{"compound": "gas-phase DEA reaction IrI4 + e⁻ → IrI3⁻ + I", "method": "r2SCAN-D4//ωB97X-D3(BJ)", "remark": "not checked against measurements; a ground state's spin is unsure", "0 K thermochemical limit for the reaction [eV]": -1.26}
{"compound": "OH-terminated amorphous SiO2 (4.1 OH nm⁻²)", "system": "Cl atom (in ClHSi; bonded to Si) of the adsorbed product of the step O-H* + O-SiHCl2* → (O)2SiHCl* + HCl (earlier: SiHCl3 binds at O-H and loses Cl as HCl), coverage 0.69 per nm²", "method": "PBEsol ΔSCF on r2SCAN+rVV10 geometries", "remark": "not checked against measurements; one small patch, and a learned potential made the glass; the surface is metastable, as it has a lower form; the product may have lower forms", "ΔBE(Cl 2p3/2) vs. Cl bonded to Si in SiHCl3(g) [eV]": -0.67}
{"compound": "amorphous multicomponent oxide with In, Ga and Zn cations in a mole ratio of 1:1:4", "system": "O atom (bonded to 1 In and 3 Zn; 3.80 Å from the defect) at an O vacancy holding two H (charge +2; as one H on metal and a hydroxyl; the missing O was bonded to 4 Zn; nearest metals Zn at 2.0 Å, Zn at 2.3 Å, Zn at 2.3 Å, Zn at 2.3 Å and Zn at 3.5 Å)", "method": "r²SCAN", "remark": "not checked against measurements; a learned potential made the glass; without the cell's charged background, about 0.2 eV higher per unit of positive charge; with the core hole its sign may differ", "initial-state O 1s binding energy relative to the average for oxygen in the defect-free film [eV]": 0.39, "O 1s BE shift (initial state only, same atom, defective minus pristine) [eV]": -0.04}
{"compound": "amorphous HfO2 with 6.7 OH per nm²", "system": "reaction C5H13O2Si* + H* → C3H8 + C2H6O2Si* at a full inhibitor layer of trimethoxy(propyl)silane (bound by Si(nPr)(OMe)3 + H* → SiC5H13O2* + CH4O; 2.5 per nm²), 1.19 nm² cell", "method": "r2SCAN+rVV10", "remark": "one patch of a glass that a learned potential made", "QTAIM charge of the reacting O atom at the transition state [e]": -1.31, "QTAIM charge of the reacting H atom at the transition state [e]": 0.11, "QTAIM charge of the reacting Si atom at the transition state [e]": 3.21, "QTAIM charge of the reacting C atom at the transition state [e]": -0.25}
{"compound": "amorphous Al2O3 surface with an OH density of 7.2 nm⁻²", "system": "reaction [C2H3O2]* + WF6 → F* + [C2H3O2]WF5* at a full inhibitor layer of acetic acid (bound by AcOH + OH* → C2H3O2* + H2O; 5.4 per nm²), 1.11 nm² cell, gas at 10 Pa", "method": "transition-state theory on r2SCAN+rVV10", "remark": "not checked against measurements; an unconfirmed saddle; one patch of a glass that a learned potential made; other bonds change too; the reference layer relaxed to a lower form; the slab has a lower form; with estimated vibrations", "Arrhenius activation energy E_a with the adsorbed state as initial state, T = 400 °C [eV]": 1.41, "base-10 logarithm of the Arrhenius A factor for reaction from the adsorbed precursor state in s⁻¹ at 400 °C": 13.3, "log10[k(400 °C)/s⁻¹] for the adsorbed precursor state reacting": 2.7, "log10 of the rate constant of the reverse reaction in s⁻¹ at 400 °C": 6.6, "log₁₀ of the forward reaction rate per surface site (s⁻¹) at 400 °C, back reaction ignored": -7.6}
{"compound": "interstitial O in a stack of amorphous HfO2 between Ti3AlC(001) electrodes", "system": "4.0 Å inside the electrode from interface 1, 7.2×10¹³ per cm²", "method": "LAK", "remark": "one site in one model; only its sign was checked against measurements", "ΔΦ_B,n (> 0 when the effective work function increases) [eV]": -0.01}
{"compound": "surface reaction SiClI3_ads → SiClI2_ads + I_ads on CoSi(100), Co/Si termination", "method": "RPBE//rev-vdW-DF2", "remark": "not checked against measurements; an adsorbate has partly split", "energy of reaction with all species adsorbed separately [eV]": -0.68}
{"compound": "rutile-type iridium dioxide", "method": "PBEsol + Boltzmann transport", "remark": "the same calculation in r2SCAN missed its lab check", "phonon-limited electrical resistivity along a at 673 K [micro-ohm cm]": 23.2, "electron-phonon resistivity at 673 K along [001] [micro-ohm cm]": 37.5, "phonon-limited electrical resistivity at 673 K, averaged over directions [micro-ohm cm]": 26.6}